{"formula": "reaction of SiH2I2 with H2O2 to form SiH2IOOH and HI in the gas phase", "xc": "ωB97M-V//ωB97X-D3(BJ)", "remark": "this method missed its lab check on activation energies; part of the path wasn't followed, so the barrier may be higher", "enthalpy of activation at 298 K (singlet pathway, from separated reactants) [kJ/mol]": 51.3}
{"formula": "a-InZnO (In:Zn = 1:1)", "case": "O atom (bonded to 2 In and 2 Zn; 3.01 Å from the defect) at interstitial H (charge -1; as H on metal; nearest metals In at 1.8 Å, Zn at 2.6 Å, In at 3.1 Å, Zn at 3.1 Å and Zn at 3.1 Å)", "xc": "r²SCAN", "remark": "such values missed their lab check; a learned potential made the glass; usually not the lowest form at this charge", "¹⁷O NMR quadrupolar coupling parameter C_Q [MHz]": -2.17, "electric field gradient asymmetry parameter": 0.60}
{"formula": "a-In–Ga–Zn–O with cation ratio In:Ga:Zn = 1:3:6", "case": "O atom (bonded to 1 Ga and 3 Zn; 3.66 Å from the defect) at an O vacancy (charge +2; the missing O was bonded to 1 Ga and 3 Zn; nearest metals Zn at 2.2 Å, Ga at 2.3 Å, Zn at 2.5 Å, Zn at 2.6 Å and Ga at 3.1 Å)", "xc": "r²SCAN", "remark": "not checked against measurements; a learned potential made the glass; includes a lasting rearrangement of the glass; without the cell's charged background, about 0.2 eV higher per unit of positive charge; with the core hole its sign may differ", "ΔEB(O 1s, initial state) with respect to the pristine-film O average [eV]": 0.80, "initial-state O 1s core-level binding energy shift relative to the same atom in the defect-free structure [eV]": 0.14}
{"formula": "dimerized Si(100) (2×1) with a monolayer of F, one on each dimer atom", "case": "C atom (bonded to H, 2 C and O) of intact adsorbed AlMe2(OiPr), coverage 0.85 per nm²", "xc": "r²SCAN ΔSCF on r²SCAN+rVV10 geometries", "remark": "its lab check passed, but had no case like this; at best metastable, as a reacted form is lower; less sure, as electrons probably drifted into a level that the hole pulls down", "EB(C 1s) (adsorbate-free surface E_vac = 0, calibrated to one experimental line) [eV]": 292.86}